Computed values

## gaseous AlMe2(NMe2), name: (dimethylamido)dimethylaluminium
ωB97M-V//ωB97X-D3(BJ) results
remark: not checked against measurements; the ion is at best metastable
EA (adiabatic): -0.32 eV
vertical detachment energy of the anion: 0.34 eV

## gaseous Nb(NtBu)H, name: (tert-butylimido)hydridoniobium
B2GP-PLYP-D3(BJ)//ωB97X-D3(BJ) results
remark: not checked against measurements; a ground state's spin is unsure
EA (adiabatic): 0.64 eV
vertical detachment energy of the anion: 1.00 eV

## gaseous FeCl(CO)2, name: dicarbonylchloroiron
ωB97M-V//ωB97X-D3(BJ) results
remark: not checked against measurements; unsure, as CCSD(T) disagrees; a ground state's spin is unsure; spin-contaminated
EA (adiabatic): 1.81 eV

## gaseous Pd(NH2), name: amidopalladium
ωB97M-V//ωB97X-D3(BJ) results
remark: not checked against measurements
EA (adiabatic): 1.01 eV